Simulation summary

Hf2TiN (Immm), (010) surface, 4.1 Å film
functional: r2SCAN
workfunction: 3.29 eV